PBEsol gives the point defect K_{Ba} in barium carbonate in Ama2 (1 out of 6) a lattice parameter a of 9.301 Å, a cell length b of 7.135 Å, a c-axis length of 4.908 Å, an average distance from the dopant site to its 6 nearest neighbors of 2.761 Å and a change in cell volume per atom of 2.068 %.

HSEsol gives a (001) slab of CoCu2Al8 in C2/m (d_slab = 14.9 Å) a near-Fermi-level density of states (DOS, window half-width ≈ 0.2 eV) of 0.277 states/eV per atom.

r2SCAN gives the (010) surface of Y5TiN6 in C2/m (5.0 Å film) a surface energy of 2.42 J/m².

PET-OMat-S (machine-learned potential) gives the point defect Mn_{Cu} in Mg4AuCu in I422 (1 out of 4) a substitution energy E_sub of 0.99 eV.

HSE06 gives LaY2Sc2 in P4/mbm (remark: doubtful: it includes the strain energy of another functional's geometry) an E_f of 0.07 eV atom⁻¹.

PBEsol gives Nb2Mn3Ge in P6_3/mmc a lattice parameter a of 4.833 Å and a c-axis length of 7.898 Å.

LDA predicts that Rb2MgHF3 in Immm has a mh* (harmonic average over directions) of 2.105 m_e.

r2SCAN gives the point defect Li_{Co} in full-Heusler Co2FeAl (25% Li doping) a lattice parameter a of 5.696 Å, an average distance from the dopant site to its 8 nearest neighbors of 2.479 Å and a change in cell volume per atom of 2.102 %.

PBEsol+DMFT gives a (001) slab of TiVGe in I4/mmm (d_slab = 6.9 Å) a highest long-lived on-site d-electron moment in the paramagnetic (PM) phase of 0.272 μ_B, a largest unscreened (instantaneous) d-shell local moment of 1.831 μ_B and a quasiparticle mass enhancement 1/Z of 1.294.

r2SCAN predicts that a (110) slab of Pd8SnSb2 in C2/m (d_slab = 7.8 Å) has a surface energy of 1.26 J/m².

PET-OMat-S (machine-learned potential) predicts that the point defect H_{i}⁰ in rocksalt tin monoarsenide (supercell size: 32 atoms, chemical potential limit: Sn-rich) has an E_f of 0.89 eV.

r²SCAN+D3(BJ)-ATM gives the point defect V_{As}⁰ in NaSeAsS in Cc (32-atom supercell) a net spin magnetisation per cell of 1 μ_B and a maximum atom-resolved spin moment of 0.261 μ_B.

LDA gives a (010) slab of VWAsP in Pmn2_1 (d_slab = 11.4 Å) a near-Fermi-level density of states (DOS, window half-width ≈ 0.2 eV) of 0.593 states/eV per atom.

HSEsol+SOC gives a (100) slab of RbMgSb in P4/nmm (d_slab = 7.3 Å) an E_vac − E_VBM of 3.77 eV.

PBEsol gives the point defect Mo_{Rh}⁰ (next to 4 Mo and 8 Rh) in MoRh2 in Cmcm (36-atom supercell) a near-Fermi-level density of states (DOS, window half-width ≈ 0.4 eV) of 0.783 states/eV per atom.

r2SCAN predicts that the point defect Ca_{Au}⁰ in CaAuBi in R-3m (pure-element reservoirs, 24-atom supercell) has an E_f of 0.26 eV.